DFT results

formula	system	theory	remark	energy required for removal at the least strongly held site found, any ligands being taken from the surface [eV]
initially bare Al(100), after adsorbing 12.6 Cl per nm²	removal of one surface atom as AlCl(g), 1.27 nm² cell	RPBE//r2SCAN+rVV10	not checked against measurements; a rebuilt layer, which a real surface needn't reach; an upper bound	0.94
fluorinated α-Al₂O₃ (0001) surface with 15.3 bridging F/nm², after uptake of 2.9 HF/nm²	removal of one surface atom as H2O(g), 1.37 nm² cell	RPBE//r2SCAN+rVV10	not checked against measurements; a rebuilt layer, which a real surface needn't reach; an upper bound	0.92
Si(100)-(2×1), with one Cl on each dimer atom, after replacing 6.8 Cl per nm² by F	removal of one surface atom as SiF4(g), 1.18 nm² cell	rev-vdW-DF2//r2SCAN+rVV10	not checked against measurements; an upper bound	3.76
F-adsorbed Ir(111) (θ = 3.9 F/nm², initially adsorbate-free surface)	removal of one surface atom as IrF(g), 0.76 nm² cell	r2SCAN+rVV10	not checked against measurements; an upper bound	8.33
3.0 HF/nm² adsorbed on hydroxylated monoclinic ZrO₂(1̄11) with an initial bridging-OH coverage of 4.5 nm⁻²	removal of one surface atom as H2O(g), 1.33 nm² cell	r2SCAN+rVV10	not checked against measurements; a rebuilt layer, which a real surface needn't reach; an upper bound	1.24
(111)-oriented bixbyite-phase In₂O₃ with HF adsorbed on its previously bare surface at an areal density of 6.8 nm⁻²	removal of one surface atom as H2O(g), 1.78 nm² cell	RPBE//r2SCAN+rVV10	not checked against measurements; a rebuilt layer, which a real surface needn't reach; an upper bound	0.39
Cl-adsorbed Mo(110) (θ = 10.7 Cl/nm², initially adsorbate-free surface)	removal of one surface atom as MoCl(g), 0.84 nm² cell	rev-vdW-DF2//r2SCAN+rVV10	not checked against measurements; an upper bound	6.68
initially clean InP(110) after adsorption of 4.1 F atoms per nm²	removal of one surface atom as PF3(g), 1.47 nm² cell	RPBE//r2SCAN+rVV10	not checked against measurements; a rebuilt layer, which a real surface needn't reach; an upper bound	-0.07
Br-substituted a-InGaZnO₄ (initially bare, 1.7 O nm⁻² replaced, 2 Br for each)	removal of one surface atom as GaBr3(g), 1.16 nm² cell	rev-vdW-DF2//r2SCAN+rVV10	not checked against measurements; an upper bound; one patch of a glass that a learned potential made	4.67
rearranged form of fluorinated rutile TiO2(110), with terminal F and bridging F, after adsorbing 5.2 HF per nm²	removal of one surface atom as H2O(g), 1.15 nm² cell	r2SCAN+rVV10	not checked against measurements; a rebuilt layer, which a real surface needn't reach; an upper bound; sensitive to the slab's thickness	1.36
Si₀.₅Ge₀.₅(100)-(2×1) with one H per dimer atom, after Cl substitution of 6.5 H per nm²	removal of one surface atom as GeCl4(g), 1.23 nm² cell	r2SCAN+rVV10	not checked against measurements; an upper bound; one random arrangement of the alloy	7.02
initially unpassivated, dimerized germanium (100) in the buckled p(2×2) structure, after taking up 3.1 HF per nm² by adsorption	removal of one surface atom as GeF(g), 1.28 nm² cell	RPBE//r2SCAN+rVV10	not checked against measurements; an upper bound	3.63